Computed values

Calculations on MoCl$_5$ adsorbed on aminated monoclinic HfO$_2$(001), with 3.8 bridging NH$_2$ and 3.8 bridging OH per nm² (coverage 0.95 per nm², intact) with RPBE-D3//r²SCAN+rVV10 (remark: not checked against measurements; partly dissociated, with a bond stretched by over 18%; the surface is metastable, as it has a lower form) yield an adsorbate binding energy E$_b$ (more negative = stronger binding) of -1.37 eV.

Calculations on adsorbed Si$_3$H$_8$ on the mixed Ni/Si-terminated (111) surface of NiSi with an ethylcyclopentadienyl (EtCp) precoverage of 1.9 per nm² (1.54 nm² cell) with RPBE//rev-vdW-DF2 (remark: the same calculation in rev-vdW-DF2 missed its lab check on clean surfaces) yield an adsorption energy ΔE$_{ads}$ (exothermic negative) of 0.79 eV.

With RPBE-D3//r²SCAN+rVV10, we obtain for WCl$_5$ on the dehydroxylated, siloxane-bridged α-quartz SiO$_2$(0001) surface (coverage 0.70 per nm², intact) (remark: not checked against measurements) an adsorbate binding energy E$_b$ (more negative = stronger binding) of -0.49 eV.

With RPBE-D3//r²SCAN+rVV10, we obtain for BCl$_3$ on an isolated monolayer of MoSe$_2$ (coverage 0.66 per nm², intact) (remark: not checked against measurements) an adsorbate binding energy E$_b$ (more negative = stronger binding) of -0.40 eV.

Calculations on MoO$_2$Br$_2$ on Al-precovered Mo(110) (14.3 Al/nm²) (1.12 nm² cell) with RPBE//rev-vdW-DF2 (remark: the same calculation in rev-vdW-DF2 missed its lab check on clean surfaces; an adsorbed state may be short-lived; it may split as it lands) yield an adsorption energy ΔE$_{ads}$ (exothermic negative) of -2.13 eV and an adsorption energy difference from the bare surface (positive if weaker) of 1.16 eV.

With rev-vdW-DF2, we obtain for RhCl(CO)$_2$* on Si-terminated RhSi(011) (MnP prototype, b < a < c) at a preadsorbed I coverage of 7.6 nm⁻² (1.58 nm² cell) (remark: this method missed its lab check on clean surfaces) an adsorption energy ΔE$_{ads}$ (exothermic negative) of -1.31 eV.

Calculations on H$_2$ adsorbed on the CH$_3$-precovered Al-terminated Al$_3$Ta(110) surface (8.6 CH$_3$/nm²) (1.4 nm² cell) with optB88-vdW//rev-vdW-DF2 (remark: the same calculation in rev-vdW-DF2 missed its lab check on clean surfaces; the layer has a lower arrangement that the search missed) yield an adsorption energy ΔE$_{ads}$ (exothermic negative) of -0.08 eV and an adsorption energy difference from the bare surface (positive if weaker) of -0.01 eV.

Calculations on MeOH adsorbed on GaAs(100)-(2×2), ending in As-S pairs (coverage 0.78 per nm², intact) with RPBE-D3//r²SCAN+rVV10 (remark: not checked against measurements) yield an adsorbate binding energy E$_b$ (more negative = stronger binding) of -0.46 eV.

Calculations on Al(N(CH3)2)3 adsorbed on Al/Ni-terminated NiAl(110) precovered with 1.2 iPr-amd per nm² (1.64 nm² cell, iPr-amd: N,N'-diisopropylacetamidinate) with RPBE//rev-vdW-DF2 (remark: the same calculation in rev-vdW-DF2 missed its lab check on clean surfaces) yield an adsorption energy ΔE$_{ads}$ (exothermic negative) of 1.32 eV and an adsorption energy difference from the bare surface (positive if weaker) of 2.07 eV.

Calculations on C$_2$H$_6$ adsorbate on the Ti-terminated face of bare TiN(111) (coverage 1.08 per nm², intact) with rev-vdW-DF2 (remark: the same calculation in r2SCAN+rVV10 missed its lab check; at best metastable, as a reacted form is lower in r2SCAN+rVV10) yield an adsorbate binding energy E$_b$ (more negative = stronger binding) of -0.23 eV.

With rev-vdW-DF2//r²SCAN+rVV10, we obtain for Si$_2$Cl$_6$ on clean AlN(10$\bar{1}$0) (coverage 1.08 per nm², intact) (remark: not checked against measurements; at best metastable, as a reacted form is lower in r2SCAN+rVV10) an adsorbate binding energy E$_b$ (more negative = stronger binding) of -0.99 eV.

Calculations on Zr(NEtMe)4 adsorbed on bare In0.5Ga0.5As(110) (coverage 0.51 per nm², intact) with r²SCAN+rVV10 (remark: this method missed its lab check; the alloy is an ordered stand-in) yield an adsorbate binding energy E$_b$ (more negative = stronger binding) of -2.05 eV.